## Ta2WMn [Pmma]
DFT-HSE06 results
remark: doubtful: it includes the strain energy of another functional's geometry
formation energy: 0.21 eV per atom

## MgBePb2As4 [I-4]
DFT-r2SCAN results
formation energy: -0.18 eV per atom

## CrGaSe3 [P21/m]
DFT-HSE06 results
remark: doubtful: it includes the strain energy of another functional's geometry
formation energy: -0.75 eV per atom

## Au3InGaSb [P2_1/m]
r2SCAN+D3(BJ) results
remark: doubtful: it includes the strain energy of another functional's geometry
formation energy: -0.13 eV per atom

## ZnCd2Hg2Se2Te3 [Cm]
DFT-HSE06 results
formation energy: -0.49 eV per atom

## SrIrNiSb2 [P4/nmm]
DFT-HSE06 results
remark: doubtful: it includes the strain energy of another functional's geometry
formation energy: -0.63 eV per atom

## LaY5Sb3As3 [Cm]
DFT-PBEsol results
formation energy: -1.36 eV per atom

## Sc2IrRu3As4 [C222]
DFT-r2SCAN results
formation energy: -0.61 eV per atom

## Ag3Sn [P6_3/mmc]
DFT-r2SCAN results
formation energy: 0.02 eV per atom
experimental value: Ag3Sn (Pmmn): formation enthalpy -16.8 kJ/mol (298 K)

## AgAu3Sn4Sb4 [P-43m]
DFT-HSE06 results
formation energy: 0.05 eV per atom

## SnGe4C [I-4m2]
rMS-RPBEl results
remark: doubtful: it includes the strain energy of another functional's geometry
formation energy: 0.51 eV per atom

## CsGaH4 [Pnma]
PET-OMat-S (machine-learned potential) results
formation energy: -0.23 eV per atom

## YbPdZn [Pnma]
DFT-r2SCAN results
remark: doubtful
formation energy: -0.74 eV per atom

## TaNb3Cr3 [P6mm]
MS-B86bl results
remark: doubtful: it includes the strain energy of another functional's geometry
formation energy: 0.10 eV per atom

## MgPb2Sn3Te6 [C2/m]
DFT (LDA) results
remark: doubtful: it includes the strain energy of another functional's geometry
formation energy: -0.41 eV per atom

## Zr2Co2Al [Immm]
DFT-r2SCAN results
formation energy: -0.40 eV per atom

## In8SeS7 [R3m]
rev-vdW-DF2 results
formation energy: -0.58 eV per atom

## Ge4C [R-3m]
PET-MAD-S 1.6 (machine-learned potential) results
formation energy: 0.48 eV per atom

## CdSbO2F [P21/m], sheet, 1 layer
r2SCAN+D3(BJ) results
formation energy: -1.52 eV per atom

## MgPdAu6 [I4/mmm]
DFT-PBEsol results
formation energy: -0.26 eV per atom

## BaAuZn2Si [I4mm]
DFT (LDA) results
remark: doubtful: it includes the strain energy of another functional's geometry
formation energy: -0.42 eV per atom

## LaY2In3Se6 [C2/m]
optPBE-vdW results
formation energy: -1.41 eV per atom

## LaY2In [I-4m2]
DFT-HSE06 results
remark: doubtful: it includes the strain energy of another functional's geometry
formation energy: -0.30 eV per atom

## YCuSTe [R-3m]
DFT-r2SCAN results
formation energy: -1.32 eV per atom

## InSb2Te4 [R-3m], sheet, 1 layer
r2SCAN+D3(BJ) results
formation energy: -0.14 eV per atom

## SrNiGa3 [I4mm]
DFT (LDA) results
formation energy: -0.49 eV per atom

## YPt2Cu [I4/mmm]
MACE-MPA-0 (machine-learned potential) results
formation energy: -0.76 eV per atom

## SrCaMg5Ag [Pm]
LAK results
remark: doubtful: it includes the strain energy of another functional's geometry
formation energy: -0.05 eV per atom

## SrRh2Zn2 [I4/mmm]
DFT-HSE06 results
remark: doubtful: it includes the strain energy of another functional's geometry
formation energy: -0.38 eV per atom

## Ti5In2Sb [I4/mmm]
PET-OMAD-S (machine-learned potential) results
formation energy: -0.32 eV per atom

## Sc3Ti5N8 [R-3m]
DFT-r2SCAN results
formation energy: -2.06 eV per atom

## Cs2NiCl5 [I4mm]
PET-OMat-S (machine-learned potential) results
formation energy: -1.48 eV per atom